gas-phase reaction CH3CHCO → CH3CH + CO | optB88-vdW//PBE0-D3(BJ) (remark: not checked against measurements) | reaction enthalpy ΔrH at T = 298 K 328.9 kJ mol⁻¹
protonolysis reaction RhCl(CO)2(g) + HI(g) → RhI(CO)2(g) + HCl(g) | ωB97M-V//ωB97X-D3(BJ) (remark: this method missed its lab check on transition metals' reaction enthalpies) | enthalpy change of the reaction at 298 K -28.0 kJ mol⁻¹ | ΔG of reaction at 100 °C and 1 bar -26.6 kJ mol⁻¹ | ΔG of reaction at 200 °C and 1 bar -26.1 kJ mol⁻¹ | ΔG of reaction at 300 °C and 1 bar -25.6 kJ mol⁻¹ | ΔG of reaction at 400 °C and 1 bar -25.0 kJ mol⁻¹
protonolysis reaction NbBr5(g) + HCl(g) → NbBr4Cl(g) + HBr(g) | ωB97M-V//ωB97X-D3(BJ) (remark: this method missed its lab check on transition metals' reaction enthalpies) | enthalpy change of the reaction at 298 K -1.9 kJ mol⁻¹ | ΔG of reaction at 100 °C and 1 bar -5.0 kJ mol⁻¹ | ΔG of reaction at 200 °C and 1 bar -6.0 kJ mol⁻¹ | ΔG of reaction at 300 °C and 1 bar -7.0 kJ mol⁻¹ | ΔG of reaction at 400 °C and 1 bar -8.1 kJ mol⁻¹
the gas-phase reaction GeMe3(NHtBu) → GeMe3(NH2) + Me2C=CH2 | r²SCAN-D4//PBE0-D3(BJ) (remark: not checked against measurements) | reaction enthalpy ΔHr at T = 298 K 58.9 kJ mol⁻¹